Simulation summary

zirconium aluminum selenide (Zr3AlSe) (Cmcm, #63) by r2SCAN -> density of electronic states g(E) within roughly 0.2 eV on either side of the Fermi level 0.596 states/eV per atom, Hill-averaged shear modulus G_H 55.66 GPa, VRH-averaged elastic modulus E 142.9 GPa, Poisson's ratio (Voigt–Reuss–Hill average) 0.284, isotropic aggregate V_P 5.611 km/s, shear sound speed (polycrystalline) 3.082 km/s
NiVO4 (P2/c) by SevenNet-l3i5 (machine-learned potential) -> mean atomic volume 10.2 A^3/atom
CsICl6 (R-3), -4.5% biaxial strain in the (0001) plane, other dimensions held by PBEsol+D3(BJ) -> strain energy per atom 20.68 meV per atom, mean in-plane stress σ_∥ (positive = tensile) -3.208 GPa
L12 Fe3Pt (Pm-3m), +3% uniaxial strain along [110] by v2-sregTM -> calculated E_gap 0.00 eV
barium magnesium sulfide (BaMgS2) (Pmmn, #59) by r2SCAN -> ΔE_f -2.04 eV/atom
nickel aluminum germanide (Ni7AlGe2) (I4/mmm, #139), +0.75% biaxial strain in the (001) plane by MACE-MPA-0 (machine-learned potential) -> mean atomic volume 12.8 A^3/atom
cadmium zinc sulfide (Cd2Zn5S7) (R3m, #160) by LDA -> calculated direct gap E_g,dir 1.407 eV
strontium tin oxide (SrSnO3) (Imma, #74), +2% biaxial strain in the (100) plane by r2SCAN -> median optical excitation energy 9.081 eV, mean in-plane stress σ_∥ (positive = tensile) 6.258 GPa